Calculated properties

compound	system	functional	remark	result
isolated neutral Mn–Rh atom pair	lowest state identified, atoms colliding head-on, vs. initial relative kinetic energy	scalar-relativistic MP2	not checked against measurements	distance of closest approach (at 1 eV) 1.766 Å; distance of closest approach (at 3 eV) 1.663 Å; distance of closest approach (at 100 eV) 1.009 Å; distance of closest approach (at 300 eV) 0.802 Å; distance of closest approach (at 1000 eV) 0.600 Å; distance of closest approach (at 3000 eV) 0.420 Å
isolated neutral Ge–Se atom pair	lowest state identified, atoms colliding head-on, vs. initial relative kinetic energy	scalar-relativistic PBE0	not checked against measurements	distance of closest approach (at 1 eV) 1.644 Å; distance of closest approach (at 3 eV) 1.592 Å; distance of closest approach (at 10 eV) 1.470 Å; distance of closest approach (at 30 eV) 1.285 Å; distance of closest approach (at 100 eV) 1.030 Å; distance of closest approach (at 300 eV) 0.808 Å
isolated neutral O–Ru atom pair	lowest state identified, atoms colliding head-on, vs. initial relative kinetic energy	scalar-relativistic PBE0	not checked against measurements	distance of closest approach (at 1 eV) 1.309 Å; distance of closest approach (at 3 eV) 1.264 Å; distance of closest approach (at 10 eV) 1.159 Å; distance of closest approach (at 30 eV) 1.013 Å; distance of closest approach (at 100 eV) 0.819 Å; distance of closest approach (at 300 eV) 0.641 Å
isolated neutral Ir–Bi atom pair	lowest state identified, atoms colliding head-on, vs. initial relative kinetic energy	scalar-relativistic r2SCAN	not checked against measurements; lacks spin-orbit coupling, which matters here	distance of closest approach (at 1 eV) 1.970 Å; distance of closest approach (at 3 eV) 1.902 Å; distance of closest approach (at 10 eV) 1.762 Å; distance of closest approach (at 30 eV) 1.571 Å; distance of closest approach (at 100 eV) 1.309 Å
isolated neutral W–Tl atom pair	lowest state identified, atoms colliding head-on, vs. initial relative kinetic energy	scalar-relativistic LDA	not checked against measurements	distance of closest approach (at 300 eV) 1.023 Å; distance of closest approach (at 1000 eV) 0.781 Å; distance of closest approach (at 3000 eV) 0.590 Å
isolated neutral H–I atom pair	lowest state identified, atoms colliding head-on, vs. initial relative kinetic energy	scalar-relativistic CCSD(T)	not checked against measurements	distance of closest approach (at 1000 eV) 0.2083 Å; distance of closest approach (at 3000 eV) 0.1112 Å
isolated neutral Cd–Au atom pair	lowest state identified, atoms colliding head-on, vs. initial relative kinetic energy	scalar-relativistic PBE0	not checked against measurements	distance of closest approach (at 1000 eV) 0.754 Å; distance of closest approach (at 3000 eV) 0.555 Å
isolated neutral Ti–Ge atom pair	lowest state identified, atoms colliding head-on, vs. initial relative kinetic energy	scalar-relativistic PBE0	not checked against measurements	distance of closest approach (at 1000 eV) 0.530 Å; distance of closest approach (at 3000 eV) 0.3688 Å
isolated neutral Ne–As atom pair	lowest state identified, atoms colliding head-on, vs. initial relative kinetic energy	scalar-relativistic LDA	not checked against measurements	distance of closest approach (at 1 eV) 2.097 Å; distance of closest approach (at 3 eV) 1.714 Å; distance of closest approach (at 10 eV) 1.354 Å; distance of closest approach (at 30 eV) 1.104 Å; distance of closest approach (at 100 eV) 0.863 Å; distance of closest approach (at 300 eV) 0.651 Å
an isolated pair of neutral Cl and Ar atoms	lowest electronic state found, head-on collision, by centre-of-mass energy	scalar-relativistic MP2	not checked against measurements	distance of closest approach (at 1000 eV) 0.4473 Å
an isolated pair of neutral Cu and Nb atoms	lowest electronic state found, head-on collision, by centre-of-mass energy	scalar-relativistic r2SCAN	not checked against measurements	distance of closest approach (at 1 eV) 1.816 Å; distance of closest approach (at 3 eV) 1.702 Å; distance of closest approach (at 10 eV) 1.500 Å; distance of closest approach (at 30 eV) 1.281 Å; distance of closest approach (at 100 eV) 1.030 Å; distance of closest approach (at 300 eV) 0.809 Å
isolated neutral F–Te atom pair	lowest state identified, atoms colliding head-on, vs. initial relative kinetic energy	scalar-relativistic MP2	not checked against measurements	distance of closest approach (at 1 eV) 1.489 Å; distance of closest approach (at 3 eV) 1.437 Å; distance of closest approach (at 10 eV) 1.322 Å; distance of closest approach (at 30 eV) 1.162 Å; distance of closest approach (at 100 eV) 0.944 Å; distance of closest approach (at 300 eV) 0.710 Å
isolated neutral As–Rh atom pair	lowest state identified, atoms colliding head-on, vs. initial relative kinetic energy	scalar-relativistic r2SCAN	not checked against measurements	distance of closest approach (at 1 eV) 1.717 Å; distance of closest approach (at 3 eV) 1.654 Å; distance of closest approach (at 10 eV) 1.520 Å; distance of closest approach (at 30 eV) 1.339 Å; distance of closest approach (at 100 eV) 1.104 Å; distance of closest approach (at 300 eV) 0.872 Å
isolated neutral Mg–W atom pair	lowest state identified, atoms colliding head-on, vs. initial relative kinetic energy	scalar-relativistic MP2	not checked against measurements	distance of closest approach (at 300 eV) 0.762 Å; distance of closest approach (at 1000 eV) 0.540 Å; distance of closest approach (at 3000 eV) 0.373 Å
isolated neutral Sc–Pb atom pair	lowest state identified, atoms colliding head-on, vs. initial relative kinetic energy	scalar-relativistic MP2	not checked against measurements	distance of closest approach (at 300 eV) 0.895 Å; distance of closest approach (at 1000 eV) 0.649 Å; distance of closest approach (at 3000 eV) 0.4592 Å
isolated neutral Mg–Os atom pair	lowest state identified, atoms colliding head-on, vs. initial relative kinetic energy	scalar-relativistic LDA	not checked against measurements; lacks spin-orbit coupling, which matters here	distance of closest approach (at 1 eV) 1.884 Å; distance of closest approach (at 3 eV) 1.740 Å; distance of closest approach (at 10 eV) 1.527 Å; distance of closest approach (at 30 eV) 1.273 Å; distance of closest approach (at 100 eV) 1.008 Å
isolated neutral Cr–Re atom pair	lowest state identified, atoms colliding head-on, vs. initial relative kinetic energy	scalar-relativistic ωB97M-V	not checked against measurements	distance of closest approach (at 300 eV) 0.840 Å; distance of closest approach (at 1000 eV) 0.633 Å; distance of closest approach (at 3000 eV) 0.4565 Å
an isolated pair of neutral H and Cr atoms	lowest electronic state found, head-on collision, by centre-of-mass energy	scalar-relativistic r2SCAN	not checked against measurements	distance of closest approach (at 1000 eV) 0.1474 Å; distance of closest approach (at 3000 eV) 0.0715 Å
isolated neutral Mo–La atom pair	lowest state identified, atoms colliding head-on, vs. initial relative kinetic energy	scalar-relativistic CCSD(T)	not checked against measurements	distance of closest approach (at 1 eV) 1.860 Å; distance of closest approach (at 3 eV) 1.788 Å; distance of closest approach (at 10 eV) 1.648 Å; distance of closest approach (at 30 eV) 1.462 Å; distance of closest approach (at 100 eV) 1.214 Å; distance of closest approach (at 1000 eV) 0.712 Å
isolated neutral Os–Au atom pair	lowest state identified, atoms colliding head-on, vs. initial relative kinetic energy	scalar-relativistic MP2	not checked against measurements	distance of closest approach (at 300 eV) 1.017 Å
isolated neutral Ca–Te atom pair	lowest state identified, atoms colliding head-on, vs. initial relative kinetic energy	scalar-relativistic r2SCAN	not checked against measurements	distance of closest approach (at 1 eV) 2.034 Å; distance of closest approach (at 3 eV) 1.942 Å; distance of closest approach (at 10 eV) 1.744 Å; distance of closest approach (at 30 eV) 1.472 Å; distance of closest approach (at 100 eV) 1.153 Å; distance of closest approach (at 300 eV) 0.863 Å
isolated neutral Pd–In atom pair	lowest state identified, atoms colliding head-on, vs. initial relative kinetic energy	scalar-relativistic PBE0	not checked against measurements	distance of closest approach (at 1000 eV) 0.708 Å; distance of closest approach (at 3000 eV) 0.512 Å
isolated neutral Na–Ag atom pair	lowest state identified, atoms colliding head-on, vs. initial relative kinetic energy	scalar-relativistic ωB97M-V	not checked against measurements	distance of closest approach (at 1 eV) 1.870 Å; distance of closest approach (at 3 eV) 1.723 Å; distance of closest approach (at 10 eV) 1.487 Å; distance of closest approach (at 30 eV) 1.246 Å; distance of closest approach (at 100 eV) 0.977 Å; distance of closest approach (at 300 eV) 0.727 Å
isolated neutral Nb–Pt atom pair	lowest state identified, atoms colliding head-on, vs. initial relative kinetic energy	scalar-relativistic MP2	not checked against measurements; lacks spin-orbit coupling, which matters here; far from CCSD(T), as second order isn't enough	distance of closest approach (at 1 eV) 1.697 Å; distance of closest approach (at 3 eV) 1.658 Å; distance of closest approach (at 10 eV) 1.557 Å
isolated neutral H–Si atom pair	lowest state identified, atoms colliding head-on, vs. initial relative kinetic energy	scalar-relativistic ωB97M-V	not checked against measurements	distance of closest approach (at 1 eV) 1.028 Å; distance of closest approach (at 3 eV) 0.961 Å; distance of closest approach (at 10 eV) 0.819 Å; distance of closest approach (at 30 eV) 0.628 Å; distance of closest approach (at 100 eV) 0.3841 Å; distance of closest approach (at 300 eV) 0.2197 Å
isolated neutral Ag–Ta atom pair	lowest state identified, atoms colliding head-on, vs. initial relative kinetic energy	scalar-relativistic CCSD(T)	not checked against measurements; lacks spin-orbit coupling, which matters here	distance of closest approach (at 1 eV) 2.074 Å; distance of closest approach (at 3 eV) 1.940 Å; distance of closest approach (at 10 eV) 1.705 Å; distance of closest approach (at 30 eV) 1.460 Å; distance of closest approach (at 100 eV) 1.191 Å
an isolated pair of neutral Be and Ta atoms	lowest electronic state found, head-on collision, by centre-of-mass energy	scalar-relativistic ωB97M-V	not checked against measurements; lacks spin-orbit coupling, which matters here	distance of closest approach (at 1 eV) 1.841 Å; distance of closest approach (at 3 eV) 1.615 Å; distance of closest approach (at 10 eV) 1.304 Å; distance of closest approach (at 30 eV) 1.042 Å; distance of closest approach (at 100 eV) 0.792 Å
an isolated pair of neutral Ne and In atoms	lowest electronic state found, head-on collision, by centre-of-mass energy	scalar-relativistic r2SCAN	not checked against measurements	distance of closest approach (at 1000 eV) 0.4955 Å; distance of closest approach (at 3000 eV) 0.3258 Å
isolated neutral Zn–Lu atom pair	lowest state identified, atoms colliding head-on, vs. initial relative kinetic energy	scalar-relativistic CCSD(T)	not checked against measurements; less sure, as one determinant describes the pair poorly	distance of closest approach (at 3 eV) 2.022 Å
an isolated pair of neutral He and Ba atoms	lowest electronic state found, head-on collision, by centre-of-mass energy	scalar-relativistic Hartree-Fock	not checked against measurements	distance of closest approach (at 1 eV) 2.146 Å; distance of closest approach (at 3 eV) 1.761 Å; distance of closest approach (at 10 eV) 1.382 Å; distance of closest approach (at 30 eV) 1.035 Å; distance of closest approach (at 100 eV) 0.724 Å; distance of closest approach (at 300 eV) 0.4906 Å
an isolated pair of neutral As and In atoms	lowest electronic state found, head-on collision, by centre-of-mass energy	scalar-relativistic LDA	not checked against measurements	distance of closest approach (at 1000 eV) 0.649 Å; distance of closest approach (at 3000 eV) 0.4637 Å
isolated neutral La–Hg atom pair	lowest state identified, atoms colliding head-on, vs. initial relative kinetic energy	scalar-relativistic ωB97M-V	not checked against measurements	distance of closest approach (at 1 eV) 2.479 Å; distance of closest approach (at 3 eV) 2.233 Å; distance of closest approach (at 10 eV) 1.913 Å; distance of closest approach (at 30 eV) 1.607 Å; distance of closest approach (at 100 eV) 1.294 Å; distance of closest approach (at 300 eV) 1.039 Å